ordered Mg₀.₂₅Cd₀.₅Zn₀.₂₅Se (space group Amm2, #38)
functional: DFT-r2SCAN
calculated largest energy gap near the Fermi level: 1.562 eV
calculated electronic gap between occupied and empty levels: 1.562 eV

4H-ZnS
functional: DFT-HSE06
calculated largest energy gap near the Fermi level: 3.291 eV
calculated electronic gap between occupied and empty levels: 3.291 eV
experiment: band gap = 3.85 eV (4H)

ordered Sc₀.₇₅In₀.₂₅N (space group C2/m, #12), neutral Sc monovacancy (V_Sc) (site 2 of 4), 32-atom supercell
functional: HSEsol
remark: doubtful: the moment doesn't fit the electron count, so bands are partly filled on this k-mesh
calculated largest energy gap near the Fermi level: 1.290 eV
calculated electronic gap between occupied and empty levels: 0.000 eV
net spin magnetization integrated over the cell: 1.252 Bohr magnetons
max. atomic spin moment ms: 0.360 Bohr magnetons

KLiTe (space group P4/nmm, #129), Na-for-K substitution (Na_K), substitution level 1/8
functional: HSEsol
calculated largest energy gap near the Fermi level: 3.102 eV
calculated electronic gap between occupied and empty levels: 3.102 eV

ordered W₀.₂₅Mo₀.₇₅S₂ (space group Cm, #8), Cl-for-S substitution (Cl_S) (site 6 of 6), 4.17% Cl doping
functional: DFT-PBE
calculated largest energy gap near the Fermi level: 0.721 eV
calculated electronic gap between occupied and empty levels: 0.000 eV

YInN₂ (space group P4/nmm, #129), Si-for-In substitution (Si_In), substitution level 1/8
functional: PW91
remark: doubtful
calculated largest energy gap near the Fermi level: 0.578 eV

GeSi9 (space group I-4), Al substituting for Ge, 1 in 4
functional: DFT-r2SCAN
remark: doubtful: the k-points may have missed a band edge, or a crossing of bands
calculated largest energy gap near the Fermi level: 0.797 eV
calculated electronic gap between occupied and empty levels: 0.000 eV

ordered W₀.₅Mo₀.₅O₃ (space group P4mm, #99), N-for-O substitution (N_O) (next to 1 W), substitution level 1/24
functional: DFT-HSE06
calculated largest energy gap near the Fermi level: 0.685 eV
calculated electronic gap between occupied and empty levels: 0.000 eV
net spin magnetization integrated over the cell: 1 Bohr magnetons
max. atomic spin moment ms: 0.533 Bohr magnetons

WMoSSe3 (space group P3m1), Cl substituting for Se (site 2 of 3), 1 in 12
functional: DFT-HSE06
calculated largest energy gap near the Fermi level: 0.671 eV
calculated electronic gap between occupied and empty levels: 0.000 eV
net spin magnetization integrated over the cell: 1 Bohr magnetons
max. atomic spin moment ms: 0.247 Bohr magnetons

CdI₂, freestanding sheet, at an in-plane biaxial strain of +2.25%
functional: HSE06@PBE
calculated largest energy gap near the Fermi level: 3.465 eV
calculated electronic gap between occupied and empty levels: 3.465 eV

Ga2AlAs3 (space group P3m1)
functional: PBE0@PBE
calculated largest energy gap near the Fermi level: 1.851 eV
calculated electronic gap between occupied and empty levels: 1.851 eV

GaAl₂As₃ (space group Imm2, #44), Si-for-Al substitution (Si_Al), 25% Si doping
functional: DFT-PBE
calculated largest energy gap near the Fermi level: 0.877 eV
calculated electronic gap between occupied and empty levels: 0.000 eV